Simulation summary

monoclinic HfO2, Se incorporated on the O sublattice (Se_O), O site type: 3 × Hf at mean 2.08 Å, spin polarization 0 μB at q = +6 and 1 μB at q = +5, metastable minimum used for q = +5
functional: r²SCAN
remark: it has rearranged away from the named sites; one charge is never the lowest (negative U); an unsure charge correction; this method missed its lab check
(6+/5+) level relative to the valence band maximum: 0.86 eV
(6+/5+) level's depth below the conduction band minimum: 3.73 eV

wurtzite GaN, As incorporated on the Ga sublattice (As_Ga), μ_tot(q = +2) = 0 μB, μ_tot(q = +1) = 1 μB
functional: r²SCAN
remark: one charge is never the lowest (negative U); this method missed its lab check
(2+/+) level relative to the valence band maximum: 2.26 eV
(2+/+) level's depth below the conduction band minimum: 0.10 eV

ferroelectric orthorhombic ZrO2, W incorporated on the Zr sublattice (W_Zr)
functional: G0W0 from r2SCAN + r2SCAN relaxation energies
remark: spin-orbit coupling matters here, and is left out; less sure for a partly filled d or f shell; the host's gap may be too narrow; not converged with the cell's size; not checked against measurements
(2+/+) level relative to the valence band maximum: 3.09 eV

Cl adatom on freestanding monolayer 1T-HfS2
functional: dielectric-dependent range-separated hybrid r2SCAN
remark: one charge is never the lowest in HSE06 (negative U); such values missed their lab check
(+/0) level relative to the valence band maximum: 1.72 eV
(+/0) level's depth below the conduction band minimum: 1.33 eV
absolute (+1/0) transition level (vacuum level = 0): -5.77 eV
(0/-) level relative to the valence band maximum: 0.93 eV
(0/-) level's depth below the conduction band minimum: 2.13 eV
absolute (0/-1) transition level (vacuum level = 0): -6.57 eV